{"compound": "InHCl → InCl + H (gas phase)", "method": "r²SCAN-D4//ωB97X-D3(BJ)", "remark": "not checked against measurements", "bond dissociation energy at 0 K [eV]": 0.92}
{"compound": "gas-phase dissociation GaMe2(CH2Ph) → GaMe(CH2Ph) + CH3", "method": "B2GP-PLYP-D3(BJ)//ωB97X-D3(BJ)", "remark": "not checked against measurements", "bond dissociation energy at 0 K [eV]": 3.14}
{"compound": "MoCl2(CO) → MoCl(CO) + Cl (gas phase)", "method": "ωB97M-V//ωB97X-D3(BJ)", "remark": "not checked against measurements; a ground state's spin is unsure", "bond dissociation energy at 0 K [eV]": 3.59}
{"compound": "the gas-phase dissociation GeH3I → GeH2I + H", "method": "ωB97M-V//ωB97X-D3(BJ)", "remark": "not checked against measurements", "bond dissociation energy at 0 K [eV]": 3.41}